Calculated properties

Q: What does r2SCAN give for an In atom (bonded to 5 O at 2.04 to 2.23 Å) (the higher in coupling of 2 such) in amorphous InGaZnO4 of low density (4.75 g/cm³) (defect-free, quenched sample 8) (remark: such values missed their lab check, which had only other elements; a learned potential made the glass)?
A: The ¹¹⁵In nuclear quadrupole coupling constant (C_Q) is 190 MHz and the quadrupole asymmetry parameter η is 0.88.

Task: estimate the LAK on r2SCAN geometries result for an In atom (bonded to 4 O at 2.06 to 2.16 Å) in amorphous mixed oxide of indium, gallium and zinc in the atomic proportions 2:2:1 (quenched structure 2, no defects) (remark: such values missed their lab check, which had only other elements; a learned potential made the glass).
Answer: ¹¹⁵In nuclear quadrupole coupling constant (C_Q) -291 MHz

Q: What does HSE06 on r2SCAN geometries give for an In atom (bonded to 5 O and 1 H; to 6 O without the defect; 2.00 Å from the defect) at an O vacancy holding two H (charge +2; as one H on metal and a hydroxyl; the missing O was bonded to 4 In; nearest metals In at 1.9 Å, In at 2.2 Å, In at 2.3 Å, In at 2.5 Å and In at 3.7 Å) in In2O3 (amorphous) (remark: such values missed their lab check, which had only other elements; a learned potential made the glass)?
A: The ¹¹⁵In nuclear quadrupole coupling constant (C_Q) is 227 MHz.

Task: estimate the LAK on r2SCAN geometries result for an In atom (bonded to 6 O; 3.83 Å from the defect) at an O vacancy (charge 0; the missing O was bonded to 4 In; nearest metals In at 1.8 Å, In at 2.2 Å, In at 2.3 Å, In at 2.4 Å and Ga at 3.6 Å) in a-InGaO (In:Ga = 3:1) (remark: such values missed their lab check, which had only other elements; a learned potential made the glass).
Answer: ¹¹⁵In nuclear quadrupole coupling constant (C_Q) -110 MHz